DFT results

At the r²SCAN level, the (11-26) face of Ni6ZnAl8 (space group No. 148) (Ni6ZnAl8-terminated, with Ni6ZnAl8 beneath) shows a workfunction of 4.7 eV.

According to r²SCAN, the (110) face of Sc2MoO6 (space group No. 136) (O-terminated, with 2 O beneath) has a surface energy per unit area of 0.9 J m-2.

At the r2SCAN+rVV10 with HSE06 band edges level, Sn on Bi's site in rhombohedral Bi2Te3 (space group R-3m) (remark: further charges may be stable) shows a (0/-1) CTL above the VBM of 0.08 eV and a (0/-1) CTL below the CBM of 0.78 eV.

At the r²SCAN level, germanium dissolved at low concentration in Ru9Zn7Sb8 (space group No. 225) (remark: it replaces Zn; with a chemical potential of -0.28 eV for the replaced atom) shows an enthalpy of dissolution of the solute from its elemental form of -0.81 eV.

At the HSE06 level, the (110) surface of CdZnGe2P4 (space group I-4) (ending in CdGeP2 over P, from the bulk band edges) shows an E_vac − E_VBM of 5.6 eV.

At the HSE06 level, a tungsten-on-lutetium antisite defect (W_Lu) in Lu2WO6 (space group No. 19) (site 4a at 0.01 0.1 0.47) shows a (-2/-3) CTL above the VBM of 4.51 eV and a (-2/-3) CTL below the CBM of 0.45 eV.

At the r2SCAN+U+rVV10 level, the (001) face of CsTi2Cl7 (space group No. 11) (terminated by Cs (out of CsCl3), with 3 Cl (out of CsCl3) and Ti2Cl beneath) shows a perpendicular relaxation of the outermost cesium atoms away from the slab's central plane of -0.47 Å.

According to r²SCAN, the (110) face of Ir4Si5 (space group No. 11) (Si-terminated, with Si and 3 Si beneath) has a mean tensile surface stress (τ_11 + τ_22)/2 of 0.1 N/m.

At the r²SCAN level, a disordered solid solution of Ag0.492Pt0.508 (space group No. 225) shows a heat of mixing of -4.0 meV per atom, an interaction parameter Ω of -0.016 eV per shared site, a mass per unit volume of 15.7 g cm⁻³ and a relative volume deviation from Vegard's law of -1.0 %.

At the r2SCAN+rVV10 level, CoCr3Te8 (space group No. 12) shows an exfoliation energy of 27.2 meV/Å^2, an E_exfol/atom of 116 meV per atom, an E_exf (unrelaxed layer) of 37.0 meV/Å^2, an exfoliation energy from a more stable stacking of 27.8 meV/Å^2 and a density of states D(E_F) of the free-standing layer of 0.49 per eV per atom.

At the r2SCAN with HSE06 band edges level, an arsenic vacancy defect (Vac_As) in zinc diarsenide (ZnAs2) (space group No. 96) (site 8b at 0.0 0.98 0.87) shows a number of unpaired electrons in the +1 charge state of 0.00, a number of unpaired electrons in the 0 charge state of 1 and a number of unpaired electrons in the -1 charge state of 0.00.

According to r²SCAN, the (10-11) face of Cu3VTe3Se (space group No. 160) (terminated by half a layer of Cu, with 2 Te beneath, from the bulk band edges) has an E_vac − E_CBM of 3.5 eV.

According to r2SCAN with HSE06 band edges, Er on Ti's site in baddeleyite-type TiO2 (space group P21/c) has an unpaired electron count excluding 4f shells at charge +1 of 0.00, an unpaired electron count excluding 4f shells at charge 0 of 1 and an unpaired electron count excluding 4f shells at charge -1 of 0.00.

At the r2SCAN+rVV10 level, the (011) surface of CsSmZnTe3 (space group Cmcm) (ending in Zn over 2 Te, from the bulk band edges) (remark: 4f levels left out) shows an E_vac − E_CBM of 3.4 eV.

According to r2SCAN+rVV10 with HSE06 band edges, interstitial Si in CdSiSb2 (space group I-42d) (in the growth that favours it most) has a charge-state +3 formation energy (E_F at the VB maximum) of 3.17 eV, a charge-state +2 formation energy (E_F at the VB maximum) of 2.33 eV, a charge-state +1 formation energy (E_F at the VB maximum) of 2.69 eV, a charge-state 0 formation energy (E_F at the VB maximum) of 2.77 eV, a charge-state -1 formation energy (E_F at the VB maximum) of 3.51 eV and a charge-state -2 formation energy (E_F at the VB maximum) of 4.25 eV.

At the HSE06 level, a nitrogen dopant on a selenium site (N_Se) in AgCd2InSe4 (space group No. 121) (remark: further charges may be stable) shows a (0/-1) CTL above the VBM of 0.20 eV and a (0/-1) CTL below the CBM of 0.99 eV.

According to r²SCAN, a pair made of a tin dopant on an indium site and a gallium vacancy defect (Sn_In–Vac_Ga) in indium gallium zinc oxide (InGaZnO4) (space group No. 10) (an ordered alloy) (remark: the host may rearrange around Sn_In–v_Ga(+1)) has a (+1/-1) CTL above the VBM of 0.21 eV.

At the r²SCAN level, a pair made of a cadmium dopant on a gallium site and a gallium vacancy defect (Cd_Ga–Vac_Ga) in gallium mononitride (GaN) (remark: Cd_Ga–v_Ga(-4) may not be converged; Cd_Ga–v_Ga can rearrange into a lower defect) shows a (-3/-4) CTL above the VBM of 2.53 eV.

At the r2SCAN with HSE06 band edges level, a fluorine dopant on an oxygen site (F_O) in K2SrP4O12 (space group No. 82) (site 8g at 0.11 0.69 0.04, in the growth that favours it most) shows a defect formation energy at mid-gap of 0.87 eV.

At the r2SCAN with HSE06 band edges level, the yttrium self-interstitial (Y_i) in yttrium selenide fluoride (YSeF) (space group No. 11) (in the growth that favours it most) shows a defect formation energy at mid-gap of 2.43 eV.

According to r²SCAN, Sn migration by the interstitial mechanism in Cu2O (space group Pn-3m) (cuprite, charge +2) has a migration barrier in all three dimensions of 0.50 eV.

According to r²SCAN, a neutral magnesium vacancy defect (Vac_Mg) in chalcopyrite MgSnP2 (Mg-rich) has an energy of formation with atoms fixed at their unrelaxed positions of 4.71 eV and a ΔM_tot of 2 Bohr magnetons.

According to PBE0, a lanthanum vacancy defect (Vac_La) in A-lanthanum(III) oxide (remark: the host may rearrange around v_La(0); the host may rearrange around v_La(-1)) has a (0/-1) CTL above the VBM of 1.46 eV.

At the HSE06 level, Ba on Hf's site next to Sr on Hf's site in monoclinic HfO2 (space group P21/c) (remark: the host may rearrange around Ba_Hf–Sr_Hf(0); the host may rearrange around Ba_Hf(0); the host may rearrange around Sr_Hf(0)) shows an association energy (neutral defects, energy cost of separating the pair) of 1.79 eV.

According to HSE06, the (001) surface of BiMnO(AsO4) (space group P-1) (ending in half a plane of O over Mn, from the bulk band edges) has an E_vac − E_CBM of 3.1 eV.

According to r²SCAN, the (0001) face of ilmenite-type magnesium metagermanate (space group No. 148) (Mg-terminated, with 3 O beneath) has a surface energy per unit area of 1.1 J m-2.

At the r2SCAN with HSE06 band edges level, a silicon dopant on an antimony site (Si_Sb) in LaPdSbO6 (space group No. 149) (remark: further charges may be stable) shows a full width at half maximum of the emission band at 300 K for electron capture at charge 0 of 0.41 eV.

According to r2SCAN with HSE06 band edges, a boron vacancy defect (Vac_B) in lead tetraborate (PbB4O7) (space group No. 31) (site 4b at 0.25 0.82 0.97) (remark: further charges may be stable) has a (+3/+1) CTL above the VBM of 0.17 eV, a (+3/+1) CTL below the CBM of 5.45 eV, a (+1/-1) CTL above the VBM of 0.99 eV, a (+1/-1) CTL below the CBM of 4.64 eV, a (-1/-2) CTL above the VBM of 1.68 eV and a (-1/-2) CTL below the CBM of 3.94 eV.

At the r2SCAN with HSE06 band edges level, a nitrogen dopant on an oxygen site (N_O) in Rb2Li14Pb3O14 (space group No. 71) (site 8l at 0 0.19 0.37) (remark: further charges may be stable) shows a number of unpaired electrons in the +3 charge state of 2, a number of unpaired electrons in the +2 charge state of 1, a number of unpaired electrons in the 0 charge state of 1 and a number of unpaired electrons in the -1 charge state of 0.00.

According to r2SCAN+rVV10, ZnNiTe (space group No. 160) has an exfoliation energy of 24.9 meV/Å^2, an E_exfol/atom of 59 meV per atom, a density of states D(E_F) of the free-standing layer of 0.59 per eV per atom, a ΔV_vac across the monolayer of 0.40 eV and a monolayer thickness t (top to bottom atomic plane) of 4.98 Å.

According to r2SCAN+rVV10 with HSE06 band edges, an aluminum vacancy defect (Vac_Al) in Sr3AlAs3 (space group No. 64) (remark: further charges may be stable) has a (-2/-3) CTL above the VBM of 0.78 eV and a (-2/-3) CTL below the CBM of 0.80 eV.

According to r2SCAN with HSE06 band edges, a nitrogen dopant on a carbon site (N_C) in CaB2C2 (space group No. 140) (in the growth that favours it most) has a charge-state +1 formation energy (E_F at the VB maximum) of -0.81 eV and a charge-state 0 formation energy (E_F at the VB maximum) of 0.17 eV.